Simulation summary

RPBE at r²SCAN's lattice predicts that a pair made of vanadium incorporated on the Si sublattice and a C interstitial in 4H-SiC [P6_3mc] (4H polytype, charge +3, Cs symmetry) has a mean distance from C to 2 C neighbours (for the defect's C) of 1.419 Å.

r²SCAN+rVV10 predicts that a C atom (in C5H3F6O2; bonded to H, O and 2 C) of reacted hexafluoroacetylacetone (enol) (turned into C5H3F6O2 (with H from the slab, on Si)) on Si(110) surface with each outermost Si atom capped by one H atom (coverage 0.80 per nm²) (remark: other products may be lower) has a bond length C-H of 1.10 Å, a bond length C-O of 1.43 Å, a shortest bond length C-C of 1.50 Å, a longest bond length C-C of 1.53 Å and a height above the adsorbate-free surface's top heavy atom of 2.7 Å.

RPBE gives an O vacancy near the interface of SiO2 on a Si0.5Ge0.5(001) layer strained to the Si lattice (0.9 Å into the Si0.5Ge0.5 from interface 1, total charge 0, reaction: Si-Si + HF → Si-F + H-Si) (remark: one path at one site in one model; the reactants have a lower arrangement; not checked against measurements) a forward barrier of 0.78 eV and a reaction energy (final less initial state) of -1.26 eV.

HSE06 on r²SCAN geometries predicts that an O atom (bonded to 4 In; 2.70 Å from the defect) at an O vacancy holding one H (charge +1; as H on metal; the missing O was bonded to 3 In; nearest metals In at 2.0 Å, In at 2.3 Å, In at 3.4 Å, In at 3.6 Å and In at 3.8 Å) in a-InZnO (In:Zn = 2:1) (remark: such values missed their lab check; a learned potential made the glass) has a quadrupole coupling C_Q of ¹⁷O of 1.20 MHz.